KNa2HfCl8 (#10) was studied in hybrid DFT (HSE06), where its calculated band gap equals 1.71 eV. Within DFT (r2SCAN), Ca2Zn5Ge (#63) is found to have a calculated band gap of 0.00 eV. Within r²SCAN+rVV10, caledonite Pb5Cu2(CO3)(SO4)3(OH)6 is found to have a calculated band gap of 1.90 eV. V6Mo (R-3) was studied in DFT (r2SCAN), where its calculated band gap equals 0.00 eV. FeH2C8O8F12 (P-1) was studied in hybrid DFT (HSE06), where its calculated band gap equals 3.91 eV. C9H14N2O2 (P-1) was studied in hybrid DFT (HSE06), where its calculated band gap equals 5.93 eV. C9H9Cl3 (#2) was studied in r²SCAN+rVV10, where its calculated band gap equals 4.13 eV. Within hybrid DFT (HSE06), C4H12N18O4Zn (#14) is found to have a calculated band gap of 4.84 eV. Within DFT (r2SCAN), Na3Li5Cl8 (R-3m) is found to have a calculated band gap of 6.60 eV. RbRhUSe3 (#63) was studied in r²SCAN+rVV10, where its calculated band gap equals 0.00 eV. Within hybrid DFT (HSE06), KTc(PO4)2 (R-3) is found to have a calculated band gap of 1.14 eV. AgTeCl (#12) was studied in hybrid DFT (HSE06), where its calculated band gap equals 0.00 eV.